Computed values

With HSE06, we obtain for zinc-blende ZnO a theoretical bandgap of 2.43 eV. Measurements on it find a band gap of 3.27 eV (zinc blende). Calculations on a Se substitutional on As (Se_As) in MgZnSn2As4 (I-4, tetragonal) with a hydrogen-like model (on r2SCAN+rVV10's band mass) (remark: a hydrogen-like estimate) yield a depth ΔE of the deepest defect level from the closer of E_c and E_v of 0.01 eV and a dopant donor level below the CBM of 0.01 eV. Calculations on Ti10Mo6N15 (P4/mmm, tetragonal) with r2SCAN yield a total magnetic moment per atom of 0.00 μ_B/atom. Calculations on Al2V4O9 (P-3c1, trigonal) with r2SCAN (remark: the magnetic order is undecided) yield a total magnetic moment per atom of 0.00 μ_B/atom. Calculations on V3W13SnAs (I4mm) with r2SCAN yield a ρ of 15.67 g/cm^3, an E_compound − E_competing phases of 70 meV per atom, an E_coh of 6.93 eV atom⁻¹ and a D(E_F) of 0.45 per eV per atom. Calculations on Bi3B4Br5(11-20) (R3, rhombohedral) with r2SCAN+rVV10 (remark: perhaps lowered by a distortion) yield a γ_surf of 0.21 J m⁻². With PET-OMat, by classical dynamics, we obtain for Ag3V4S8 (Cm, monoclinic) (element: Ag, temperature: 600, vacancies: 0) a log10 D*(Ag) at 600 K (value or upper limit, perfect crystal, universal-potential MD) of -4.72 cm²/s, a decimal logarithm of the perfect-crystal silver-ion conductivity at 600 K (universal-potential molecular dynamics, estimate or upper limit) of 0.25 S/cm and an E_a for Ag diffusion (perfect crystal, uMLIP-MD) of 0.14 eV. Calculations on YSF (P63/mmc) with HSE06 yield a theoretical bandgap of 3.58 eV. Calculations on Rb2MgSnSe2S2 (P-421m, tetragonal) with r2SCAN+rVV10 yield a cell volume per atom of 28.0 Å³ per atom. Calculations on Hf16Ni31CdAl16 (I-43m, cubic) with r2SCAN yield a cell volume per atom of 13.9 Å³ per atom. With r2SCAN, we obtain for KNaBaCu4O8 (Pmmn, orthorhombic) a bulk modulus of 57 GPa. With r2SCAN+rVV10, we obtain for CsRbNi18In16Sb4 (R3m, rhombohedral) a total magnetic moment per atom of 0.00 μ_B/atom. Calculations on calcium iridate (CaIrO3) (P21/c, monoclinic) (spin-restricted) with r2SCAN yield a theoretical smallest direct gap of 0.64 eV. Calculations on Mo3Te3I(11-23) (R-3, rhombohedral) with r2SCAN yield an electron work function of 4.84 eV. With r2SCAN+rVV10, we obtain for AgCuIn2Te2Se2 (C2) an enthalpy of formation of -0.41 eV atom⁻¹. Calculations on CdZn2MnN16H32Cl8 (P2/m, monoclinic) with r2SCAN+rVV10 (remark: the magnetic order is undecided) yield a maximum atomic magnetic moment μ_max of 4.26 μ_B, a magnetic polarization J of 0.10 T and a magnetic energy difference ΔE = E_other − E_FM (lowest-energy other order) of -1 meV per magnetic atom.